[r²SCAN ΔSCF on r²SCAN+rVV10 geometries] adsorbate-free Co (0001) facet, surface Co atom (bonded to 9 Co, and to Si of the adsorbate; level with the adsorbate-free surface's top heavy atom) beside reacted SiI4 (split into Si (on Co) and 4 × I (on Co)), θ = 1.19 nm⁻² (remark: its lab check passed, but had no case like this; its calibration, in a metal, may not carry over; other products may be lower; about the mean of a spin-split line): binding energy of the Co 2p3/2 photoemission line (zero at the Fermi level, calibrated using one measured line) = 778.37 eV
[PBEsol ΔSCF on r²SCAN+rVV10 geometries] clean (100) surface of germanium with p(2×2) ordering of buckled dimers, Co atom (bonded to 7 C, and to Ge of the surface) of intact adsorbed CoCp(CO)2, θ = 0.78 nm⁻² (remark: its lab check passed, but had no case like this; its calibration, in a metal, may not carry over; less sure, as electrons probably drifted into a level that the hole pulls down; less sure for a transition metal in a compound): binding energy E_b of the cobalt 2p3/2 level with respect to the vacuum level of the surface without adsorbates (calibrated to one measured line) = 785.92 eV
[PBEsol ΔSCF on r²SCAN+rVV10 geometries] clean (010)-oriented NiSi surface (Pnma convention, b shorter than a and c), Co atom (bonded to 4 C and Co) of intact adsorbed dicobalt hexacarbonyl tert-butylacetylene, θ = 0.44 nm⁻² (remark: its lab check passed, but had no case like this; the thin slab distorts; the surface is metastable, as it has a lower form; partly dissociated, with a bond stretched by over 18%; its calibration, in a metal, may not carry over; a bond of the surface opens; less sure for a transition metal in a compound): binding energy of the Co 2p3/2 photoemission line (zero at the Fermi level, calibrated using one measured line) = 779.78 eV
[RPBE ΔSCF on r²SCAN+rVV10 geometries] adsorbate-free Rh (111) facet, Co atom (bonded to N and 3 C) of intact adsorbed Co(CO)3(NO), θ = 1.01 nm⁻² (remark: its lab check passed, but had no case like this; its calibration, in a metal, may not carry over; at best metastable, as a reacted form is lower; less sure for a transition metal in a compound): binding energy of the Co 2p3/2 photoemission line (zero at the Fermi level, calibrated using one measured line) = 779.11 eV